Formula & Space group & System & Method & Remark & Result \\
\hline
wurtzite GaN & - & complex of interstitial lithium and iron on the gallium site, charge 0, spin 2, about Cs symmetry, nucleus: Ga with 4 N at 1.92 to 2.00 Å and 1 Li at 2.36 Å, 3.39 Å from the atom with the most spin, mean of 2 alike & HSE06 & the isotropic part lacks core polarization & smallest-magnitude principal value of the ⁶⁹Ga hyperfine tensor 4.54 MHz; intermediate-magnitude principal value of the ⁶⁹Ga hyperfine tensor 5.28 MHz; ⁶⁹Ga A-tensor eigenvalue of largest magnitude 6.54 MHz \\
reaction Rh(C2H4)2(acac)* → Rh(C2H4)2* + acac* on Rh(211) precovered with 7.9 NH per nm² & - & 1.78 nm² cell, acac: acetylacetonate & optB88-vdW//rev-vdW-DF2 & the same calculation in rev-vdW-DF2 missed its lab check on clean surfaces' barriers; it binds differently on the clean surface & transition-state destabilisation relative to the clean surface, both energies referenced to the gas (positive = less stable) 2.78 eV \\
α-Al2O3 & - & complex of a native oxygen interstitial and hafnium on the aluminum site, charge 0, spin 1/2, about C1 symmetry, nucleus: Al with 6 O at 1.83 to 2.03 Å, 1.91 Å from the atom with the most spin & HSE06 & this charge is never the stable one; the isotropic part lacks core polarization & ²⁷Al principal hyperfine constant Aii (smallest in magnitude) -10.2 MHz; principal ²⁷Al hyperfine coupling of second-largest magnitude -12.6 MHz; principal ²⁷Al hyperfine coupling of largest magnitude -13.0 MHz \\
solid ZnBr2 & - & framework structure, space group I41/acd, 16 formula units per primitive cell & r²SCAN+rVV10//rev-vdW-DF2 & the same calculation in rev-vdW-DF2 missed its lab check on differences between like compounds; melting and decomposition are ignored & vapour pressure at 25 °C expressed as log₁₀(p/Pa) -11.7; vapour pressure at 250 °C expressed as log₁₀(p/Pa) -0.9; vapour pressure at 300 °C expressed as log₁₀(p/Pa) 0.4; vapour pressure at 350 °C expressed as log₁₀(p/Pa) 1.4; sublimation point at 1 Torr 663 K \\
amorphous mixed oxide of indium, gallium and zinc in the atomic proportions 2:1:2 & - & O atom (bonded to 2 Ga and 2 Zn; 3.55 Å from the defect) at an O vacancy holding one H (charge -1; as H on metal; the missing O was bonded to 1 In, 1 Ga and 1 Zn; nearest metals Ga at 1.8 Å, Zn at 1.9 Å, Zn at 2.5 Å, In at 2.7 Å and Ga at 3.6 Å) & HSE06 on r²SCAN geometries & such values missed their lab check; a learned potential made the glass; it may ionize in a larger cell; metals trap two of the electrons, and in HSE06 such forms are almost never as stable as charge +1; the sign means little, as η is near 1 & ¹⁷O C_Q -2.53 MHz \\
wurtzite ZnO & P63mc & N on O's site next to a vacancy of Zn, net spin 2 μB at charge -1 and 1 μB at charge -2 & HSE06 & one charge is never the lowest (negative U); such values missed their lab check & Franck–Condon energy EFC in final charge state -1, from the ground-state geometry of initial charge state -2 0.67 eV; Huang–Rhys factor on the q = -1 potential energy surface, starting from the q = -2 structure 22; ħΩ (charge -1, -1/-2 configuration coordinate) 24 meV; Franck–Condon energy EFC in final charge state -2, from the ground-state geometry of initial charge state -1 0.91 eV; Huang–Rhys factor on the q = -2 potential energy surface, starting from the q = -1 structure 25; ħΩ (charge -2, -1/-2 configuration coordinate) 32 meV \\
OH-terminated α-cristobalite SiO2(101) with 4.9 single Si-OH groups per nm² & - & band of the O-H stretch of OH bonded to Zr (one mode per cell) at the reacting site after the step Zr-O-H* + HfCl4 → Zr-O-HfCl3* + HCl (earlier: ZrCl4 binds at O-H and loses Cl as HCl, then H2O replaces the grafted group's Cl with OH, releasing HCl (three times)), A_cell = 1.6 nm² & rev-vdW-DF2 & such values missed their lab check in r2SCAN+rVV10; the product may have lower forms & harmonic vibrational wavenumber ν̃ 3720 cm^-1 \\
the reaction Ni(CH2CHCH2)2* → Ni(CH2CHCH2)* + CH2CHCH2* on Si-terminated NiSi2(111) precovered with 7.8 H per nm² & - & 1.15 nm² cell & harmonic transition-state theory on r²SCAN+rVV10//rev-vdW-DF2 & the same calculation in rev-vdW-DF2 missed its lab check on clean surfaces' barriers; the layer rearranges into a higher form than its reference, and a lower one may exist; may be too fast, as any rise to the separated fragments isn't counted & decadic logarithm of the forward rate coefficient in s⁻¹ at 200 °C 10.1; decadic logarithm of the forward rate coefficient in s⁻¹ at 300 °C 10.8; decadic logarithm of the forward rate coefficient in s⁻¹ at 400 °C 11.2 \\
thermal ALD of Cu on Cu(111) from Cu(acac)2, then HCOOH & - & doses: 10 Pa for 2 s then 100 Pa for 10 s, with 5 s purges, acac: acetylacetonate & a mean-field microkinetic model on r²SCAN+rVV10//rev-vdW-DF2 (worse than guessing on published processes) & this model missed its lab check; the precursor already loosens a ligand as it lands; the model has no sink for the precursor's carbon, so any that stays limits growth; no sign that the precursor is stable; near this end, the cycles swing, perhaps falsely, and their mean is taken & high-temperature end of the ALD window for a scan from 50 to 400 °C 375 °C \\
Σ3 (111) symmetric tilt grain boundary about the [1-10] axis in CsCl-type RuAl, with Ni substituting for Al & - & with 3.24 solute atoms per square nanometre & LDA & - & nickel solute magnetic moment 0.00 μ_B \\
cubic GaAs(111) surface & F-43m, #216 & As atom 0.97 Å beneath the outermost atom on one side of a stepped slab, thickness 19.6 Å, in-plane cell 8.02 Å × 8.02 Å, cell angle 60° & r²SCAN & may depend on the slab's thickness & net Bader charge -0.61 e; minimum As-Ga distance 2.439 angstrom \\
Ne (one atom) on suspended graphene containing a divacancy & - & at the maximum of the minimum-energy path through the sheet & r²SCAN+rVV10 & - & average in-plane displacement of the opening's nearest atoms away from the guest 0.19 angstrom \\
MgO & Fm-3m & F on O's site next to Sc on Mg's site, charge 0, spin 1, about Cs symmetry, nucleus: Sc with 5 O at 2.19 to 2.26 Å and 1 F at 2.34 Å, part of the defect and with the most spin & DD-PBE0 on HSE06 geometries & the ground state is unsure & atomic spin population (Voronoi partitioning) 0.949 electrons \\
amorphous In-Ga-Zn oxide (In:Ga:Zn = 1:3:2) & - & O atom (bonded to 1 In, 1 Ga and 1 Zn; 3.15 Å from the defect) at an O vacancy (charge 0; the missing O was bonded to 2 In, 1 Ga and 1 Zn; nearest metals In at 1.8 Å, Zn at 1.9 Å, In at 2.3 Å, Zn at 3.2 Å and Ga at 3.2 Å) & r²SCAN & not checked against measurements; a learned potential made the glass; includes a lasting rearrangement of the glass; with the core hole its sign may differ & O 1s XPS binding energy shift (initial-state approximation) referenced to the mean of all O sites in the defect-free film -0.30 eV; O 1s binding energy shift in the initial-state approximation, relative to the same atom without the defect 0.05 eV \\
cleavage of oxygen from surface-bound CH2C(O)CHC, with CH2CCHC and O both staying adsorbed, on Ni2Al3(10-11) terminated by aluminum & - & - & r²SCAN+rVV10//rev-vdW-DF2 & not checked against measurements & reaction energy E_rxn, non-interacting separate adsorbates -0.56 eV \\
SiH4* → SiH3* + H*, Ni/Si-terminated NiSi(111), 1.9 Me-amd nm⁻² precoverage & - & 1.54 nm² cell, Me-amd: N,N'-dimethylacetamidinate & harmonic transition-state theory on r²SCAN+rVV10//rev-vdW-DF2 & the same calculation in rev-vdW-DF2 missed its lab check on clean surfaces' barriers; an adsorbed state may be short-lived; the search may have missed a lower arrangement of the layer & decadic logarithm of the forward rate coefficient in s⁻¹ at 200 °C 9.5; decadic logarithm of the forward rate coefficient in s⁻¹ at 300 °C 9.7; decadic logarithm of the forward rate coefficient in s⁻¹ at 400 °C 9.8 \\
rhombohedral BaTiO3 & - & boron on the barium site & HSE06 & not converged with the cell's size; the host's gap is unsure; this method missed its lab check & (+1/0) CTL below the CBM 0.73 eV \\
Al(CH2CHCH2)I* dissociation to AlI* + CH2CHCH2* on NiAl(100)-Al & - & - & optB88-vdW//rev-vdW-DF2 & the same calculation in rev-vdW-DF2 missed its lab check; the saddle has no imaginary mode on a rigid slab; the barrier may be too low, as DFT didn't follow the whole path & barrier height from the adsorbed reactant to the transition state 0.25 eV \\
monoclinic HfO2 & P2_1/c, #14 & complex of interstitial hydrogen and yttrium on the hafnium site, total magnetic moment 1 μB for q = -1 and 0 μB for q = -2, metastable configuration at q = -1 & HSE06 & one charge is never the lowest (negative U); the pair isn't bound at some charges; such barriers missed their lab check, and real ones can be far lower & classical electron capture barrier at charge -1 from the configuration coordinate diagram 0.12 eV; Marcus barrier for electron capture in charge state -1 0.15 eV \\
Ge-substituted GaSb (F-43m, Ga-site dopant fraction 6.25%, dopant concentration 1.1×10²¹ cm⁻³) & - & periodic dopant array, charge state q = 0, cell fixed to the undoped r2SCAN+rVV10 lattice, no SOC & HSE06 on r²SCAN geometries & not checked against measurements & Ec(L) − E_CBM in the undoped host 0.178 eV; dopant-induced change in the L-valley offset from the conduction band edge 0.171 eV; CBM-referenced energy of the pristine host's conduction valley at 0.81 of the Γ→X path 0.527 eV; doping-induced change in the Δ-valley energy (k = 0.81 ΓX) relative to the conduction band edge 0.094 eV \\
thermal ALD of ZrSi2 on Si-terminated ZrSi2(021) (axes c < a < b) from ZrCp2Cl2, then SiH3Cl & - & doses: 10 Pa for 2 s then 100 Pa for 10 s, with 5 s purges & a mean-field microkinetic model on optB88-vdW//rev-vdW-DF2 (worse than guessing on published processes) & this model missed its lab check; the model has no sink for the precursor's carbon, so any that stays limits growth; no growth of ZrSi2, with solid SiC favoured; that may be false, as this functional puts deposition too far uphill & net Si atom uptake per ALD cycle at 100 °C 0.00 atoms/nm²; net Zr atom uptake per ALD cycle at 100 °C 0.00 atoms/nm²; net Si atom uptake per ALD cycle at 200 °C 0.00 atoms/nm²; net Zr atom uptake per ALD cycle at 200 °C 0.00 atoms/nm²; net Si atom uptake per ALD cycle at 300 °C 0.00 atoms/nm²; net Zr atom uptake per ALD cycle at 300 °C 0.00 atoms/nm² \\
amorphous In-Ga oxide (In:Ga = 1:5) & - & Ga atom (neighbours O at 1.85, 1.87, 1.88 and 1.88 Å; nearest metal Ga at 2.98 Å; 5.17 Å from the defect) at an O vacancy with one H 2.8 Å away (charge 0; as H on metal; the missing O was bonded to 1 In and 2 Ga; the metals nearest to the vacant site are Ga at 2.1 Å, In at 2.2 Å, Ga at 2.6 Å, In at 2.8 Å and Ga at 3.2 Å) & HSE06 on r²SCAN geometries & a learned potential made the glass; this form is never the stable one in HSE06 & integrated s spin density within the atom's PAW sphere 0.003 electrons; p-projected spin density integrated over the atomic PAW sphere 0.002 electrons; spin-up minus spin-down d occupation in the atom's PAW sphere 0.001 electrons \\
alpha-quartz GeO2 & P3_121, #152 & complex of yttrium on the germanium site and phosphorus on the germanium site, charge 0, C1 symmetry, local vibrational mode: the 9th highest of 9, in a phonon gap & r²SCAN & its lab check passed, but had no case like this & ω_harm 369 cm^-1 \\
Si0.5Ge0.5(100) p(2×2), clean, with buckled (asymmetric) dimers & - & etch step (*Ge)2(*SiCl)GeCl → (*Ge)2GeCl2 + *Si (Cl moving from its neighbour; once the site has reacted with 1 Cl2), 1.22 nm² slab model & r²SCAN+rVV10 & one random arrangement of the alloy & Ge-Cl distance at the transition state (a bond that the reaction forms) 2.27 Å; scissile Si–Cl bond length in the transition structure 2.90 angstrom \\